DFT results

tetragonal ScTaGe in I4/mmm, tetragonal
functional: DFT-r2SCAN
ω_p: 3.05 eV
square root of the mean-square Fermi velocity: 3.11 ×10⁵ m/s
ρλ: 18.5 ×10⁻¹⁶ Ω m²
minimum plasma frequency: 2.08 eV
maximum Drude plasma frequency: 3.43 eV
resistivity–mean free path product along the best axis: 14.9 ×10⁻¹⁶ Ω m²

La5NiSn2 in Pbam
functional: DFT-r2SCAN
ω_p: 1.70 eV
square root of the mean-square Fermi velocity: 2.35 ×10⁵ m/s
ρλ: 42.7 ×10⁻¹⁶ Ω m²
minimum plasma frequency: 1.05 eV
maximum Drude plasma frequency: 2.49 eV
resistivity–mean free path product along the best axis: 21.7 ×10⁻¹⁶ Ω m²